Calculated properties

## a-HfO2/1L-WSe2 heterostructure, Se vacancy with added 2 F (charge -1; spin moment 1 μB; 1.3 Å into the monolayer WSe2 from the interface; nearest its centre are F at 1.0 Å, F at 1.4 Å and W at 2.8 Å) in a stack
PBEsol on HSE06+D3(BJ) geometries results
remark: atoms' shifts narrowly missed their lab check; one small model of the interface
defect-induced Se 3d core-level binding-energy shift without final-state effects, for an individual atom 3.2 Å from the defect centre: -0.19 eV
defect-induced Se 3d core-level binding-energy shift without final-state effects, for an individual atom 3.3 Å from the defect centre: -0.06 eV
initial-state ΔBE(O 1s) due to the defect (single atom, lower ΔBE of 2 site types 3.4 Å from defect center): -0.43 eV
defect-induced O 1s BE shift without final-state effects (one atom 3.4 Å from the defect center, higher signed value of the 2 site types there): -0.28 eV
defect-induced Se 3d core-level binding-energy shift without final-state effects, for an individual atom 3.5 Å from the defect centre: -0.09 eV
defect-induced Se 3d core-level binding-energy shift without final-state effects, for an individual atom 3.6 Å from the defect centre: -0.06 eV